DFT results

formula; space group; case; method; remark; hole mass (harmonic mean over directions) [m_e]
RbAlO₂; #227; +3% biaxial strain in the (110) plane; r²SCAN; doubtful; 1.536
Al₅P₃Sb₂; #160; -; r²SCAN; -; 0.300